Calculated properties

Compound & Space group & Case & Functional & Remark & Result \\
\hline
4H-SiC & P63mc & Be on Si's site next to interstitial H, in its lowest form at each charge & HSE & not checked against measurements & lowest principal value of the elastic dipole (positive if it expands the crystal) (charge -1, Fermi level at the valence band top) -0.6 eV; middle principal value of the elastic dipole (positive if it expands the crystal) (charge -1, Fermi level at the valence band top) -0.6 eV; highest principal value of the elastic dipole (positive if it expands the crystal) (charge -1, Fermi level at the valence band top) 13.3 eV \\
CuAu-type In0.5Ga0.5As & - & Si_In-Be_Ga associate, chemically ordered alloy, most stable configuration at every charge state & HSE & not checked against measurements & lowest principal value of the elastic dipole (positive if it expands the crystal) (charge 0) -12.6 eV; middle principal value of the elastic dipole (positive if it expands the crystal) (charge 0) -11.3 eV; highest principal value of the elastic dipole (positive if it expands the crystal) (charge 0) -11.1 eV \\